{"compound": "gaseous TiCl4(py)", "system": "name: tetrachloro(pyridine)titanium", "method": "binary-encounter-Bethe (BEB) theory on Hartree-Fock orbitals with an ωB97M-V threshold", "remark": "not checked against measurements", "electron-impact TICS at 100 eV [Å²]": 25.4, "electron-impact TICS at 200 eV [Å²]": 20.2, "electron-impact TICS at 500 eV [Å²]": 11.9, "electron-impact TICS at 1000 eV [Å²]": 7.20}
{"compound": "gaseous Co(O)H", "system": "name: hydridooxocobalt", "method": "binary-encounter-Bethe (BEB) theory on G0W0 levels//ωB97X-D3(BJ)", "remark": "not checked against measurements", "electron-impact TICS at 100 eV [Å²]": 5.54, "electron-impact TICS at 200 eV [Å²]": 4.96, "electron-impact TICS at 500 eV [Å²]": 3.32, "electron-impact TICS at 1000 eV [Å²]": 2.14}
{"compound": "gaseous butyrolactone", "system": "name: γ-butyrolactone", "method": "binary-encounter-Bethe (BEB) theory on G0W0 levels//ωB97X-D3(BJ)", "remark": "not checked against measurements", "electron-impact TICS at 100 eV [Å²]": 12.2, "electron-impact TICS at 200 eV [Å²]": 10.1, "electron-impact TICS at 500 eV [Å²]": 6.16, "electron-impact TICS at 1000 eV [Å²]": 3.79}
{"compound": "gaseous RuHF3", "system": "name: trifluorohydridoruthenium", "method": "binary-encounter-Bethe (BEB) theory on G0W0 levels//ωB97X-D3(BJ)", "remark": "not checked against measurements; a ground state's spin is unsure", "electron-impact TICS at 100 eV [Å²]": 9.03, "electron-impact TICS at 200 eV [Å²]": 8.11, "electron-impact TICS at 500 eV [Å²]": 5.28, "electron-impact TICS at 1000 eV [Å²]": 3.34}
{"compound": "gaseous Si(OMe)3(OAc)", "system": "name: (acetato)trimethoxysilane", "method": "binary-encounter-Bethe (BEB) theory on G0W0 levels//ωB97X-D3(BJ)", "remark": "not checked against measurements", "electron-impact TICS at 100 eV [Å²]": 24.2, "electron-impact TICS at 200 eV [Å²]": 20.0, "electron-impact TICS at 500 eV [Å²]": 12.2, "electron-impact TICS at 1000 eV [Å²]": 7.47}
{"compound": "gaseous HfCl4(NMe3)", "system": "name: tetrachloro(trimethylamine)hafnium", "method": "binary-encounter-Bethe (BEB) theory on G0W0 levels//ωB97X-D3(BJ)", "remark": "not checked against measurements", "electron-impact TICS at 100 eV [Å²]": 27.8, "electron-impact TICS at 200 eV [Å²]": 21.7, "electron-impact TICS at 500 eV [Å²]": 12.5, "electron-impact TICS at 1000 eV [Å²]": 7.55}
{"compound": "gaseous Mo(SiH3)F5", "system": "name: pentafluoro(silyl)molybdenum", "method": "binary-encounter-Bethe (BEB) theory on G0W0 levels//ωB97X-D3(BJ)", "remark": "not checked against measurements", "electron-impact TICS at 100 eV [Å²]": 14.2, "electron-impact TICS at 200 eV [Å²]": 12.5, "electron-impact TICS at 500 eV [Å²]": 7.99, "electron-impact TICS at 1000 eV [Å²]": 5.03}
{"compound": "gaseous InF2", "system": "name: indium difluoride", "method": "binary-encounter-Bethe (BEB) theory on G0W0 levels//ωB97X-D3(BJ)", "remark": "not checked against measurements", "electron-impact TICS at 100 eV [Å²]": 6.66, "electron-impact TICS at 200 eV [Å²]": 6.08, "electron-impact TICS at 500 eV [Å²]": 4.05, "electron-impact TICS at 1000 eV [Å²]": 2.59}